First-principles data

Calculations on AgGe (P6/mmm, hexagonal) with r²SCAN yield an atomic volume of 20.5 Å3/atom.

With PET-MAD-S 1.6 (machine-learned potential), we obtain for ordered YTe0.5S0.5 (P63/mmc, hexagonal) an atomic volume of 25.0 Å3/atom.